First-principles data

r2SCAN-L gives Sr2FePbO6 (I4/m) (remark: not the ground state) a magnetization M of 0.33 μ_B/atom. rev-vdW-DF2 gives SnZnHf2O6 (R3, No. 146) a lowest photon energy hν with α ≥ 10 μm⁻¹ of 3.234 eV, an optical reflectance for 589 nm light of 15.34 %, a refractive index n (λ = 589 nm) of 2.288, a k (589 nm) of 0.000, a refractive index n (λ = 193 nm) of 1.805 and a k (193 nm) of 1.445. PBEsol gives Co5Al6 (Immm, No. 71) a cell volume per atom of 12.1 Å3/atom. rev-vdW-DF2 gives RuO4 (C2/c) a calculated band-gap energy of 2.33 eV. HLE17 predicts that ordered HfS0.2Se1.8 (P3m1, No. 156) has a me* of 0.59 mₑ. SCAN+rVV10 gives UFe3B2 (P6/mmm) (+4.5% biaxial strain in the (0001) plane, other dimensions held) an electronic DOS in a window of about ±0.2 eV centered on the Fermi energy of 0.754 states/eV per atom, an elastic strain energy of 80.90 meV per atom and a ⟨σ∥⟩ (tension positive) of 25.60 GPa. r2SCAN predicts that KLaHf2O6 (Amm2, No. 38) (started as Cm) has a volumetric mass density of 7.629 g/cc, an avg. NN distance rNN of 2.187 Å, a lattice constant a of 8.237 Å, a unit cell dimension b of 5.768 Å, a length of lattice vector c of 5.782 Å and a smallest separation between any hafnium atom and another atom of 2.031 Å. PBEsol predicts that Na2Ba2UO2S4 (P-1, No. 2) (+1.2% uniaxial strain along [001]) has a harmonic average of the effective mass of holes over crystal directions of 1.510 mₑ, an elastic strain energy of 0.411 meV per atom and a uniaxial stress σ (positive in tension) of 0.497 GPa. MACE-MPA-0 (machine-learned potential) predicts that IrCo2 (P-3m1, No. 164) has a K0 of 258 GPa. r2SCAN gives Ba3SiI2 (Immm, No. 71) an electronic DOS in a window of about ±0.2 eV centered on the Fermi energy of 0.144 states/eV per atom. rev-vdW-DF2 gives cinnabar-type mercury selenide (+3.6% shear strain between [11-20] and [1-100]) a lowest photon energy hν with α ≥ 10 μm⁻¹ of 1.735 eV, an optical reflectance for 589 nm light of 48.97 %, a refractive index n (λ = 589 nm) of 4.873, a k (589 nm) of 1.925, a refractive index n (λ = 193 nm) of 1.190 and a k (193 nm) of 1.519. When unstrained HgSe (F-43m) is measured, the refractive index is 3.46 (at 589 nm). r2SCAN predicts that ordered V3Sn0.5Si0.5 (Pm-3, No. 200) has a K0 of 187 GPa.